Calculated properties

According to PBEsol on r2SCAN+rVV10 geometries, a SrRuO3/t-PbTiO3 (P4mm)/SrRuO3 (001) junction with SrO-terminated electrodes at zero bias (short circuit) (17 cation monolayers, TiO2 terminal planes, cubic perovskite SrRuO3 electrodes strained in-plane to the film, atomically sharp single-domain model, top-interface terminal cations all replaced by Nb, polarization directed away from the top interface) (remark: the same calculation in HSE06 missed its lab check; sensitive to the k-mesh; carriers spilled into the film in r2SCAN+rVV10, so barriers and fields reflect a pinned band edge, not the interface; electrons in the film probably pin an interface's barrier) has an electron barrier (interface that the polarization points away from) of 0.20 eV, an electron barrier (interface that the polarization points toward) of -0.30 eV, a hole barrier (interface that the polarization points away from) of 1.45 eV and a hole barrier (interface that the polarization points toward) of 1.96 eV.
At the r2SCAN+rVV10 level, the TiN/o-Hf0.5Zr0.5O2/TiN stack in short circuit ((001)-oriented Pca2_1 film, Ti-terminated (111) electrodes) (8 cation layers thick, ordered alloy, rock-salt TiN strained to match the film, abrupt interfaces, single domain, polarization referenced to cubic fluorite, 1/2 extra H per outermost cation at the top interface, polarization pointing toward that interface) (remark: the same calculation in HSE06 missed its lab check) shows an electron barrier (interface that the polarization points away from) of 1.01 eV, an electron barrier (interface that the polarization points toward) of 1.47 eV, a hole barrier (interface that the polarization points away from) of 3.62 eV and a hole barrier (interface that the polarization points toward) of 3.15 eV.
According to LDA on r2SCAN+rVV10 geometries, a shorted capacitor of wurtzite Al0.67Sc0.33N (0001) on Ti-ended TiN(111) and under W(110) (8 cation planes thick, ordered alloy with zigzag chains of the rarer cation, rock-salt TiN and bcc W strained to fit the film, abrupt single-domain model, polarized away from the top interface) (remark: the same calculation in HSE06 missed its lab check; the bottom electrode is strained by up to 5.6%) has an electron barrier (interface that the polarization points away from) of 0.78 eV, an electron barrier (interface that the polarization points toward) of 1.46 eV, a hole barrier (interface that the polarization points away from) of 2.08 eV and a hole barrier (interface that the polarization points toward) of 1.40 eV.
At the TASK on r2SCAN+rVV10 geometries level, a shorted capacitor of tetragonal (P4mm) BaTiO3 (001) on SrO-ended SrRuO3(001) and under Al(001) (17 cation planes thick, ending in TiO2, cubic perovskite SrRuO3 and fcc Al strained to fit the film, abrupt single-domain model, polarized away from the top interface) (remark: the same calculation in HSE06 missed its lab check; an electrode reconstructed; sensitive to spin; carriers spilled into the film in r2SCAN+rVV10, so barriers and fields reflect a pinned band edge, not the interface) shows an electron barrier (interface that the polarization points away from) of -0.29 eV, an electron barrier (interface that the polarization points toward) of 0.16 eV, a hole barrier (interface that the polarization points away from) of 2.92 eV and a hole barrier (interface that the polarization points toward) of 2.47 eV.
According to PBEsol with a finer k-mesh on r2SCAN+rVV10 geometries, FE Hf0.5Zr0.5O2(111) (Pca2_1) between (111)-oriented rhodium plates with no voltage across them (6 cation planes thick, ordered alloy, fcc Rh strained to fit the film, abrupt single-domain model, polarization counted from cubic fluorite, with 1/2 O removed and 1/2 F added for each outermost cation at its top interface, polarized toward the top interface) (remark: the same calculation in HSE06 missed its lab check) has an electron barrier (interface that the polarization points away from) of 1.77 eV, an electron barrier (interface that the polarization points toward) of 1.73 eV, a hole barrier (interface that the polarization points away from) of 2.23 eV and a hole barrier (interface that the polarization points toward) of 2.27 eV.
At the RPBE on r2SCAN+rVV10 geometries level, the TiN/o-ZrO2/TiN stack in short circuit ((001)-oriented Pca2_1 film, Ti-terminated (111) electrodes) (8 cation planes thick, rock-salt TiN strained to fit the film, abrupt single-domain model, polarization counted from cubic fluorite, with 1/2 O added and 1/2 H added for each outermost cation at its top interface, polarized toward the top interface) (remark: the same calculation in HSE06 missed its lab check) shows an electron barrier (interface that the polarization points away from) of 0.75 eV, an electron barrier (interface that the polarization points toward) of 0.61 eV, a hole barrier (interface that the polarization points away from) of 3.24 eV and a hole barrier (interface that the polarization points toward) of 3.38 eV.
At the PBEsol on r2SCAN+rVV10 geometries level, a shorted capacitor of wurtzite Zn0.67Mg0.33O (0001) between Ta(110) electrodes (8 cation planes thick, ordered alloy with zigzag chains of the rarer cation, bcc Ta strained to fit the film, single domain) (remark: the same calculation in HSE06 missed its lab check; an interface reacted; carriers spilled into the film in r2SCAN+rVV10, so barriers and fields reflect a pinned band edge, not the interface) shows an electron barrier (interface that the polarization points away from) of -0.48 eV, an electron barrier (interface that the polarization points toward) of -0.44 eV, a hole barrier (interface that the polarization points away from) of 2.11 eV and a hole barrier (interface that the polarization points toward) of 2.07 eV.
According to r2SCAN+rVV10, FE Hf0.5Zr0.5O2(111) (Pca2_1) between (111)-oriented platinum plates with no voltage across them (6 cation planes thick, ordered alloy, fcc Pt strained to fit the film, abrupt single-domain model, polarization counted from cubic fluorite, with W in place of all the outermost cations and 1 O added for each outermost cation at its top interface, polarized toward the top interface) (remark: the same calculation in HSE06 missed its lab check; an electrode reconstructed; the film became distorted at an interface) has an electron barrier (interface that the polarization points away from) of 2.32 eV, an electron barrier (interface that the polarization points toward) of 1.82 eV, a hole barrier (interface that the polarization points away from) of 2.35 eV and a hole barrier (interface that the polarization points toward) of 2.85 eV.
At the r2SCAN+rVV10 level, a wurtzite AlN(0001) film sandwiched between two Pt(111) electrodes under short-circuit boundary conditions (8 cation planes thick, fcc Pt strained to fit the film, abrupt single-domain model, with 1/3 N added for each outermost cation at its top interface, polarized toward the top interface) (remark: the same calculation in HSE06 missed its lab check; an electrode reconstructed) shows an electron barrier (interface that the polarization points away from) of 3.49 eV, an electron barrier (interface that the polarization points toward) of 3.01 eV, a hole barrier (interface that the polarization points away from) of 1.43 eV and a hole barrier (interface that the polarization points toward) of 1.90 eV.
According to PBEsol on r2SCAN+rVV10 geometries, a shorted thin-film capacitor of wurtzite-structured Al0.67Sc0.33N(0001) with Ti-terminated TiN(111) as top and bottom electrodes (8 cation planes thick, ordered alloy with zigzag chains of the rarer cation, rock-salt TiN strained to fit the film, abrupt single-domain model, with 1 N removed and 1 O added for each outermost cation at its top interface, polarized toward the top interface) (remark: the same calculation in HSE06 missed its lab check; the electrode is strained by up to 5.6%; a band edge is near the Fermi level in r2SCAN+rVV10, so carriers may spill into the film) has an electron barrier (interface that the polarization points away from) of 0.33 eV, an electron barrier (interface that the polarization points toward) of -0.06 eV, a hole barrier (interface that the polarization points away from) of 2.30 eV and a hole barrier (interface that the polarization points toward) of 2.69 eV.
At the PBEsol with a finer k-mesh on r2SCAN+rVV10 geometries level, a shorted capacitor of wurtzite ZnO (0001) between C-ended TaC(111) electrodes (8 cation planes thick, rock-salt TaC strained to fit the film, abrupt single-domain model) (remark: the same calculation in HSE06 missed its lab check; carriers spilled into the film in r2SCAN+rVV10, so barriers and fields reflect a pinned band edge, not the interface) shows an electron barrier (interface that the polarization points away from) of -1.20 eV, an electron barrier (interface that the polarization points toward) of 0.30 eV, a hole barrier (interface that the polarization points away from) of 1.90 eV and a hole barrier (interface that the polarization points toward) of 0.40 eV.
According to LDA on r2SCAN+rVV10 geometries, a ferroelectric Pca2_1 ZrO2(111) film sandwiched between Ru(0001) electrodes under short-circuit conditions (6 cation planes thick, hcp Ru strained to fit the film, abrupt single-domain model, polarization counted from cubic fluorite, with 1/2 N added for each outermost cation at its top interface, polarized toward the top interface) (remark: the same calculation in HSE06 missed its lab check) has an electron barrier (interface that the polarization points away from) of 1.39 eV, an electron barrier (interface that the polarization points toward) of 1.71 eV, a hole barrier (interface that the polarization points away from) of 2.40 eV and a hole barrier (interface that the polarization points toward) of 2.08 eV.
At the LDA on r2SCAN+rVV10 geometries level, a shorted capacitor of polar (Pca21) Hf0.5Zr0.5O2 (001) between W(110) electrodes (8 cation planes thick, ordered alloy, bcc W strained to fit the film, abrupt single-domain model, polarization counted from cubic fluorite, with Al in place of all the outermost cations and 1/2 O removed for each outermost cation at its top interface, polarized toward the top interface) (remark: the same calculation in HSE06 missed its lab check) shows an electron barrier (interface that the polarization points toward) of 1.32 eV.
According to LDA on r2SCAN+rVV10 geometries, a ferroelectric Pca2_1 HfO2(001) film sandwiched between Mo(110) electrodes under short-circuit conditions (8 cation planes thick, bcc Mo strained to fit the film, abrupt single-domain model, polarization counted from cubic fluorite, with 1/2 O added for each outermost cation at its top interface, polarized away from the top interface) (remark: the same calculation in HSE06 missed its lab check) has an electron barrier (interface that the polarization points away from) of 1.41 eV, an electron barrier (interface that the polarization points toward) of 2.00 eV, a hole barrier (interface that the polarization points away from) of 2.92 eV and a hole barrier (interface that the polarization points toward) of 2.33 eV.
According to HSE06 band edges on the r2SCAN+rVV10 line-up, a shorted capacitor of polar (Pca21) HfO2 (001) between Ti-ended TiN(111) electrodes (8 cation planes thick, rock-salt TiN strained to fit the film, abrupt single-domain model, polarization counted from cubic fluorite, with 1 O removed for each outermost cation at its top interface, polarized away from the top interface) (remark: this method missed its lab check) has an electron barrier (interface that the polarization points away from) of 1.79 eV, an electron barrier (interface that the polarization points toward) of 1.73 eV, a hole barrier (interface that the polarization points away from) of 4.35 eV and a hole barrier (interface that the polarization points toward) of 4.41 eV.
At the PBEsol on r2SCAN+rVV10 geometries level, the RuO2/o-Hf0.5Zr0.5O2/RuO2 stack in short circuit ((001)-oriented Pca2_1 film, O-terminated (100) electrodes) (8 cation planes thick, ordered alloy, rutile RuO2 strained to fit the film, abrupt single-domain model, polarization counted from cubic fluorite, with 1/2 O added and 1/2 H added for each outermost cation at its top interface, polarized away from the top interface) (remark: the same calculation in HSE06 missed its lab check; sensitive to spin; the film became distorted at an interface) shows an electron barrier (interface that the polarization points away from) of 3.33 eV, an electron barrier (interface that the polarization points toward) of 1.83 eV, a hole barrier (interface that the polarization points away from) of 0.71 eV and a hole barrier (interface that the polarization points toward) of 2.21 eV.
At the PBEsol with a finer k-mesh on r2SCAN+rVV10 geometries level, ferroelectric orthorhombic (Pca2_1) Hf0.5Zr0.5O2(001) sandwiched between short-circuited Si-terminated CoSi2(001) electrodes (8 cation planes thick, ordered alloy, fluorite-type CoSi2 strained to fit the film, abrupt single-domain model, polarization counted from cubic fluorite, with 1 O added for each outermost cation at its top interface, polarized away from the top interface) (remark: the same calculation in HSE06 missed its lab check; the electrode is strained by up to 5.1%) shows an electron barrier (interface that the polarization points away from) of 1.24 eV, an electron barrier (interface that the polarization points toward) of 1.28 eV, a hole barrier (interface that the polarization points away from) of 2.78 eV and a hole barrier (interface that the polarization points toward) of 2.73 eV.
According to LDA on r2SCAN+rVV10 geometries, a shorted capacitor of polar (Pca21) Hf0.5Zr0.5O2 (001) between RuAl(110) electrodes (10 cation planes thick, ordered alloy, CsCl-type RuAl strained to fit the film, abrupt single-domain model, polarization counted from cubic fluorite) (remark: the same calculation in HSE06 missed its lab check) has an electron barrier (interface that the polarization points away from) of 1.34 eV, an electron barrier (interface that the polarization points toward) of 1.39 eV, a hole barrier (interface that the polarization points away from) of 2.65 eV and a hole barrier (interface that the polarization points toward) of 2.60 eV.
According to PBEsol on r2SCAN+rVV10 geometries, WZ Al0.86B0.14N(0001) between N-terminated WN(0001) plates with no voltage across them (8 cation layers, cation-ordered alloy with the minority species in zigzag chains, NiAs-structured WN strained into lattice match with the film, sharp-interface monodomain model) (remark: the same calculation in HSE06 missed its lab check; the electrode is strained by up to 5.5%; an electrode reconstructed) has an electron barrier (interface that the polarization points away from) of 3.65 eV, an electron barrier (interface that the polarization points toward) of 4.10 eV, a hole barrier (interface that the polarization points away from) of 0.81 eV and a hole barrier (interface that the polarization points toward) of 0.36 eV.
At the spin-polarized r2SCAN+rVV10 on geometries relaxed without spin level, a tetragonal PbZr0.5Ti0.5O3(001) thin film (space group P4mm) with chromium (001) top and bottom electrodes shorted together (16 cation planes thick, ending in (Zr,Ti)O2 below and PbO above, ordered alloy, bcc Cr strained to fit the film, abrupt single-domain model, polarized away from the top interface) (remark: the same calculation in HSE06 missed its lab check; sensitive to spin; carriers spilled into the film in r2SCAN+rVV10, so barriers and fields reflect a pinned band edge, not the interface; electrons in the film probably pin an interface's barrier) shows an electron barrier (interface that the polarization points away from) of 0.23 eV, an electron barrier (interface that the polarization points toward) of -0.12 eV, a hole barrier (interface that the polarization points away from) of 2.57 eV and a hole barrier (interface that the polarization points toward) of 2.92 eV.
According to r2SCAN+rVV10, a short-circuited TiC(001)/PbZr0.5Ti0.5O3(001)/TiC(001) heterostructure with PbZr0.5Ti0.5O3 in the tetragonal P4mm phase (16 cation planes thick, ending in (Zr,Ti)O2 below and PbO above, ordered alloy, rock-salt TiC strained to fit the film, abrupt single-domain model, polarized away from the top interface) (remark: the same calculation in HSE06 missed its lab check; the electrode is strained by up to 7.7%; carriers spilled into the film in r2SCAN+rVV10, so barriers and fields reflect a pinned band edge, not the interface) has an electron barrier (interface that the polarization points away from) of 1.50 eV, an electron barrier (interface that the polarization points toward) of -0.05 eV, a hole barrier (interface that the polarization points away from) of 1.33 eV and a hole barrier (interface that the polarization points toward) of 2.88 eV.
At the PBEsol on r2SCAN+rVV10 geometries level, FE Hf0.5Zr0.5O2(111) (Pca2_1) between (111)-oriented iridium plates with no voltage across them (6 cation planes thick, ordered alloy, fcc Ir strained to fit the film, abrupt single-domain model, polarization counted from cubic fluorite, with 1/2 O added for each outermost cation at its top interface, polarized away from the top interface) (remark: the same calculation in HSE06 missed its lab check) shows an electron barrier (interface that the polarization points away from) of 2.51 eV, an electron barrier (interface that the polarization points toward) of 1.99 eV, a hole barrier (interface that the polarization points away from) of 1.48 eV and a hole barrier (interface that the polarization points toward) of 2.00 eV.
At the r2SCAN+rVV10 level, a ferroelectric Pca2_1 Hf0.5Zr0.5O2(001) film sandwiched between Mo(110) electrodes under short-circuit conditions (8 cation planes thick, ordered alloy, bcc Mo strained to fit the film, single domain, polarization counted from cubic fluorite, with Ge in place of all the outermost cations at its top interface, polarized away from the top interface) (remark: the same calculation in HSE06 missed its lab check; an interface reacted; the film became distorted at an interface) shows an electron barrier (interface that the polarization points away from) of 2.72 eV, an electron barrier (interface that the polarization points toward) of 1.47 eV, a hole barrier (interface that the polarization points away from) of 1.92 eV and a hole barrier (interface that the polarization points toward) of 3.16 eV.
According to RPBE on r2SCAN+rVV10 geometries, a shorted capacitor of monoclinic (P21/c) ZrO2 (001) between Rh(110) electrodes (8 cation planes thick, clamped to the polar phase's lattice, twofold axis a along the polar phase's long axis, fcc Rh strained to fit the film, abrupt single-domain model) (remark: the same calculation in HSE06 missed its lab check) has an electron barrier (mean of both interfaces) of 1.22 eV and a hole barrier (mean of both interfaces) of 2.54 eV.